DFT results

Task: estimate the DFT (PBEsol) result for ZnSiN$_{2}$ (space group R$\bar{3}$m, #166) (-1.6% (0001) biaxial strain).
Answer: polycrystalline P-wave velocity 8.766 km/s, transverse elastic wave velocity in the polycrystal 4.776 km/s and Debye temperature from elastic wave velocities 782.9 K

Task: estimate the PET-OMAD-S (machine-learned potential) result for CaAuAs (space group F$\bar{4}$3m, #216).
Answer: polycrystalline P-wave velocity 3.414 km/s, transverse elastic wave velocity in the polycrystal 1.440 km/s and Debye temperature from elastic wave velocities 171.2 K

Task: estimate the DFT (PBEsol) result for MgO (space group Fm-3m) (-1% biaxial strain in the (001) plane).
Answer: polycrystalline P-wave velocity 9.685 km/s, transverse elastic wave velocity in the polycrystal 5.991 km/s and Debye temperature from elastic wave velocities 937.4 K
When unstrained MgO (Fm-3m) is measured, the transverse speed of sound is 5.9974 km/s. When unstrained MgO (periclase, Fm-3m) is measured, the longitudinal speed of sound is 9.692 km/s (298 K, isotropic average from single crystal, ultrasonic interferometry) and the Debye temperature is 942 K (298 K, from elastic constants, from room-temperature elastic data).

Task: estimate the PET-OMAD-S (machine-learned potential) result for fcc Ca (space group Fm$\bar{3}$m, #225).
Answer: polycrystalline P-wave velocity 4.186 km/s, transverse elastic wave velocity in the polycrystal 2.250 km/s and Debye temperature from elastic wave velocities 217.8 K
As measured, it has a longitudinal speed of sound of 4180 m/s (fcc (A1), 348 K), a transverse speed of sound of 2210 m/s (α (Cu type, fcc)) and a Debye temperature of 230 K (fcc, low-temperature value).

Task: estimate the DFT (PBEsol) result for InGaAlAs$_{3}$ (space group Imm2, #44).
Answer: polycrystalline P-wave velocity 4.769 km/s, transverse elastic wave velocity in the polycrystal 2.670 km/s and Debye temperature from elastic wave velocities 304.6 K

Q: What does DFT (PBEsol) give for SrCa (space group P4/mmm, #123)?
A: The polycrystalline P-wave velocity is 3.219 km/s, the transverse elastic wave velocity in the polycrystal is 1.725 km/s and the Debye temperature from elastic wave velocities is 160.1 K.

Task: estimate the DFT (PBEsol) result for Al$_{2}$PAs (space group P$\bar{4}$m2, #115) (-1% (001) biaxial strain).
Answer: polycrystalline P-wave velocity 6.713 km/s, transverse elastic wave velocity in the polycrystal 3.710 km/s and Debye temperature from elastic wave velocities 443.2 K

Q: What does DFT (PBEsol) give for Hf2ZrB6 (space group R-3m)?
A: The polycrystalline P-wave velocity is 7.855 km/s, the transverse elastic wave velocity in the polycrystal is 5.093 km/s and the Debye temperature from elastic wave velocities is 776.0 K.